Simulation summary

| compound | space group | system | method | density of electronic states g(E) within roughly 0.2 eV on either side of the Fermi level [states/eV per atom] |
|---|---|---|---|---|
| rhombohedral Sr2PtAl | R3m | (11-20)-oriented surface, thickness t = 10.8 Å | r2SCAN+SOC | 0.749 |